[DFT-PBEsol] La2Hf2O5Se2 in I4/mmm, at 4 GPa: hole effective mass (harmonic mean over directions) = 0.502 m₀